At the HSE06 on r²SCAN+rVV10 geometries level, h-BN-like bulk Zn₀.₆₇Mg₀.₃₃O (layers kept flat) with 8.33% of the cations replaced by Li and 4.17% of the O atoms removed for charge compensation (stress-free, one quasi-random Zn28Mg16Li4O46 cell) (remark: not checked against measurements) shows a total energy difference with respect to the wurtzite phase of 49.7 meV per formula unit.
According to HSE06 on r²SCAN+rVV10 geometries, GaN in the NaCl (B1) structure containing 8.33% calcium and 4.17% niobium on the metal sites (stress-free, one quasi-random Ga42Ca4Nb2N48 cell) (remark: the same calculation in r2SCAN+rVV10 missed its lab check) has a total energy difference with respect to the wurtzite phase of 754.3 meV per formula unit.